r2SCAN+rVV10 gives trigonal Na3O [P-3m1] a heat of formation of -0.94 eV/atom. DFT (r2SCAN) gives orthorhombic BrCu5Te2 [Pnma] a heat of formation of -0.09 eV/atom.